formula & space group & system & functional & remark & result & expt. \\
\hline
HfO$_{6}$Sr$_{2}$Zr (001) surface & P2$_{1}$/c, no. 14 & thickness t = 5.9 Å & DFT (PBEsol) & doubtful: it includes the strain energy of another functional's geometry & surface energy 1.13 J/m² & - \\
Al3Ga3As4Sb2 & Cm & - & DFT (r2SCAN) & - & a 7.144 Å; b-axis length 12.37 Å; c 7.143 Å; mass density 4.649 g cm⁻³; average nearest-neighbor distance 2.488 Å; cell angle beta (conventional cell) 109.5 deg & - \\
N$_{2}$NbTa & Cmc2$_{1}$, no. 36 & hafnium replacing tantalum (Hf$_{Ta}$), on 1 of 8 sublattice sites & DFT (PBE) & doubtful: it includes the strain energy of another functional's geometry & energy of substitution -0.39 eV & - \\
Cu$_{2}$KNaS$_{8}$Y$_{4}$ & Amm2, no. 38 & - & PBE0+D3(BJ) & doubtful: it includes the strain energy of another functional's geometry & energy relative to the composition-weighted average of KY$_{2}$CuS$_{4}$ and NaY$_{2}$CuS$_{4}$ in their Cmcm forms 2.176 meV atom⁻¹ & - \\
CoCu (11$\bar{2}$0) surface & P$\bar{6}$m2, no. 187 & thickness t = 4.9 Å & DFT (PBEsol) & - & electron work function 4.52 eV & - \\
GeO$_{4}$V (010) surface & Cmmm, no. 65 & thickness t = 6.4 Å & DFT (PBE) & - & ionization energy 5.35 eV & - \\
InGaSe2 & R3m & sheet, 4 layers & HSE03 & - & calculated direct band gap 1.210 eV & - \\
chalcopyrite copper gallium selenide (110) surface & - & thickness t = 7.9 Å & DFT (LDA) & doubtful: it includes the strain energy of another functional's geometry & surface energy 0.59 J/m² & - \\
2H-silicon carbide & P6$_{3}$mc, no. 186 & neutral silicon vacancy (V$_{Si}$), 36-atom host supercell & DFT (r2SCAN) & doubtful & total spin magnetic moment of the cell 2 μB & - \\
TaV$_{2}$W$_{3}$ & Cmmm, no. 65 & - & PET-OMat-S (machine-learned potential) & - & volume 15.6 Å³ per atom & - \\
manganese diselenide & - & (001) thin film, thickness ~9 Å, Te replacing the outermost Se atoms & DFT (r2SCAN) & - & net spin moment 1.13 μ_B/atom & - \\
tetragonal tungsten disilicide (100) surface & - & thickness t = 4.8 Å & DFT (PBE) & - & electron work function 4.98 eV & WSi2 (I4/mmm): work function 4.62 eV \\
AsGePSn & Cm, no. 8 & neutral germanium vacancy (V$_{Ge}$), 36-atom host supercell & DFT (PBEsol) & - & average nearest-neighbor outward relaxation at the defect site 0.067 Å; max. displacement of host atoms 0.174 Å & - \\
PS$_{3}$Zn & C2/m, no. 12 & nanosheet, 2 monolayers & DFT (LDA) & - & hole effective mass (harmonic mean over directions) 0.458 m0 & - \\
CdHgS$_{2}$ (11$\bar{2}$0) surface & R3m, no. 160 & thickness t = 10.5 Å & DFT (PBEsol) & - & EA 4.85 eV & - \\
Hf$_{2}$S$_{3}$Te$_{3}$ & Pm, no. 6 & nanosheet, 3 monolayers & DFT (LDA) & - & electronic density of states near the Fermi level (within about 0.2 eV) 0.192 states/eV per atom & - \\